{"formula": "Pca2₁ Hf0.5Zr0.5O2", "case": "ε = -2% (biaxial), (101) film, Hf16Zr16O64 SQS supercell, uniform P reversal, spacer and polar layers trading places", "xc": "DFT (r2SCAN)", "remark": "not checked against measurements", "switching barrier [meV per formula unit]": 24.8, "spontaneous polarization (half the charge switched along c) [μC/cm²]": 56.2}
{"formula": "Mo segregant at the Ti-terminated Ir(111)/TiN(111) coincidence interface", "case": "area per solute 1.02 nm², supercell with 16:13 surface cells, rotation angle 13.9°, in-plane strains in TiN of 0.8% and 0.8%", "xc": "DFT (r2SCAN)", "remark": "not checked against measurements; an idealized interface, with no sites tried inside the TiN", "segregation energy from a substitutional site in bulk Ir (negative if bound) (most stable site) [eV]": 0.21}
{"formula": "zinc-blende boron nitride", "case": "H_i-V_B associate, charge +1, spin 3/2, about C3v symmetry, nucleus: B with 4 N at 1.53 to 1.57 Å, 1.53 Å from the atom with the most spin, mean of 6 alike", "xc": "r²SCAN on HSE06 geometries", "remark": "a state with opposed spins is lower; not HSE06's ground state; in a test radical the isotropic part was over 25% off the all-electron value", "isotropic ¹¹B hyperfine coupling a [MHz]": -7.70, "axial ¹¹B hyperfine coupling b (A∥ = a + 2b) [MHz]": 0.92}
{"formula": "4H-SiC", "sg": "P63mc", "case": "Mg on Si's site next to Sc on Si's site, 4H polytype, charge +1, spin 2, on the hexagonal site of Si and the quasi-cubic site of Si, about Cs symmetry, nucleus: Si with 4 C at 1.86 to 1.89 Å, 5.98 Å from the atom with the most spin, mean of 2 alike", "xc": "DD-PBE0 on HSE06 geometries", "remark": "the ground state is unsure", "net spin on the atom (in its Voronoi cell) [electrons]": 0.006}